DFT (r2SCAN) run on Cu2Ge2O5 in Cc finished: ρ = 4.13 g/cm^3, formation energy ΔEcp relative to the most competing phases = 130 meV atom⁻¹, atomisation energy per atom = 4.56 eV per atom